DFT results

| Formula | System | Theory | Transport effective mass at an electron density of 10¹⁹ cm⁻³ and 600 K [mₑ] | Complexity factor at 600 K under 10¹⁹ cm⁻³ electron doping | Best-axis power factor S²σ at optimal electron doping at 600 K for a relaxation time of 10 fs [μW/(cm K²)] | m*_cond (10¹⁹ holes/cm³, 600 K) [mₑ] | Fermi surface complexity factor at a hole concentration of 10¹⁹ cm⁻³ and 600 K | Best-axis power factor S²σ at optimal hole doping at 600 K for a relaxation time of 10 fs [μW/(cm K²)] |
|---|---|---|---|---|---|---|---|---|
| tetragonal thallium indium diselenide | temperature: 600, doping: 19 | r²SCAN | 0.49 | 1.1 | 20.7 | 0.53 | 1.1 | 11.6 |